{"formula": "O vacancy decorated with 2 H atoms near the amorphous La2O3/amorphous SiO2 interface", "case": "1.6 Å into the amorphous SiO2 from interface 1", "xc": "HSE06", "remark": "one site in one model; a metastable level; the passivant doesn't stay bonded at the defect; the defect moves or rebonds away from this site; an unsure charge correction; its depth differs with its charge; this method missed its lab check", "(+4/+2) charge transition level above the VBM of amorphous La2O3 [eV]": 3.21}